- hexagonal calcium monophosphide (P-62m, no. 189), Si dopant on a P site (Si_P), 2e site (0, 0, 0.3): r²SCAN with HSE06 band edges number of singly occupied orbitals in the +1 charge state 2, number of singly occupied orbitals in the 0 charge state 1, number of singly occupied orbitals in the -1 charge state 0.00
- triclinic C15H15NSe2 (P-1, no. 2), H vacancy (V_H), lattice site 2i, frac. coords [0.05, 0.47, 0.38]: r²SCAN+rVV10 with HSE06 band edges number of singly occupied orbitals in the +1 charge state 0.00, number of singly occupied orbitals in the 0 charge state 1, number of singly occupied orbitals in the -1 charge state 0.00
- monoclinic strontium metaniobate, F dopant on an O site (F_O), 4e site (0.25, 0.14, 0.37): r²SCAN with HSE06 band edges (remark: further charges may be stable) number of singly occupied orbitals in the +1 charge state 0.00, number of singly occupied orbitals in the 0 charge state 1
- rhombohedral potassium lanthanum telluride (KLaTe2) (R-3m, no. 166), La on the K site (La_K): r²SCAN+rVV10 with HSE06 band edges (remark: further charges may be stable) number of singly occupied orbitals in the +2 charge state 0.00, number of singly occupied orbitals in the +1 charge state 1
- triclinic C16H15NO3S2 (P-1, no. 2), O vacancy (V_O), lattice site 2i, frac. coords [0.31, 0.59, 0.28]: r²SCAN+rVV10 with HSE06 band edges number of singly occupied orbitals in the 0 charge state 0.00, number of singly occupied orbitals in the -1 charge state 1
- rhombohedral indium aluminum oxide (In3AlO6) (R-3, no. 148), O self-interstitial (O_i): r²SCAN with HSE06 band edges (remark: further charges may be stable) number of singly occupied orbitals in the +1 charge state 1, number of singly occupied orbitals in the 0 charge state 0.00, number of singly occupied orbitals in the -2 charge state 0.00
- orthorhombic lutetium zirconium oxide (Lu2ZrO5) (Cmcm, no. 63), O vacancy (V_O), Wyck. 8f, x/a = 0, y/b = 0.05, z/c = 0.62: r²SCAN with HSE06 band edges number of singly occupied orbitals in the +2 charge state 0.00, number of singly occupied orbitals in the +1 charge state 1, number of singly occupied orbitals in the 0 charge state 0.00, number of singly occupied orbitals in the -1 charge state 1
- LiBeN (P21/c), Li vacancy: r²SCAN with HSE06 band edges (remark: further charges may be stable) number of singly occupied orbitals in the 0 charge state 1, number of singly occupied orbitals in the -1 charge state 0.00